Simulation summary

We ran optB88-vdW on CaCu5-type YCu5 (P6/mmm) ((0001) plane strained biaxially by -1%) and found that its strain energy Es is 1.907 meV atom⁻¹ and its average in-plane normal stress (+ tensile, − compressive) is -1.944 GPa.

When rock-salt hafnium(IV) carbide is calculated with SCAN, the near-Fermi-level density of states (DOS, window half-width ≈ 0.2 eV) is 0.123 states/eV per atom.

When tetragonal CuZnO2 (P-4m2) is calculated with LAK, the near-Fermi-level density of states (DOS, window half-width ≈ 0.2 eV) is 0.378 states/eV per atom, the mean carrier speed at the Fermi energy is 2.404 10⁵ m/s, the spin polarization near the Fermi level is -98.77 % and the highest spin magnetic moment among all atomic sites is 0.622 μ_B.

When orthorhombic IrCuAl2 (Cmmm) is calculated with GGA-PBE (remark: doubtful: it includes the strain energy of another functional's geometry), the formation energy is -0.41 eV/atom.

When cubic rhenium ditelluride (Pa-3) is calculated with GGA-PBEsol (remark: doubtful: it includes the strain energy of another functional's geometry), the E − E_2H is 18.85 meV atom⁻¹.

We ran GGA-PBEsol on orthorhombic RuGe2 (Cmce) ((001) plane strained biaxially by +1%) and found that its near-Fermi-level density of states (DOS, window half-width ≈ 0.4 eV) is 0.587 states/eV per atom, its strain energy Es is 1.444 meV atom⁻¹ and its average in-plane normal stress (+ tensile, − compressive) is 1.380 GPa.

When trigonal NbWS2Te2 (P3m1) (+1% [1-100] uniaxial strain) is calculated with PBE+D3(BJ), the near-Fermi-level density of states (DOS, window half-width ≈ 0.2 eV) is 0.640 states/eV per atom, the strain energy Es is 0.933 meV atom⁻¹ and the σ (uniaxial, tension positive) is 1.419 GPa.

We ran GGA-PBEsol on NiAs-type nickel monotelluride (P63/mmc) ((0001) plane strained biaxially by -1%) and found that its near-Fermi-level density of states (DOS, window half-width ≈ 0.2 eV) is 0.588 states/eV per atom, its mean carrier speed at the Fermi energy is 4.967 10⁵ m/s, its strain energy Es is 2.324 meV atom⁻¹ and its average in-plane normal stress (+ tensile, − compressive) is -2.090 GPa.